First-principles data

DD-RSH-CAM predicts that Cs₃RhH₆ in No. 225 has a theoretical lowest direct bandgap of 5.723 eV.